DFT results

crystal & symmetry & system & method & calculated band gap [eV] \\
\hline
CdCu$_{2}$S$_{2}$SiTe$_{2}$ & C2 & [001] axis strained by +2%, remaining dimensions unchanged & DD-r2SCANH & 1.62 \\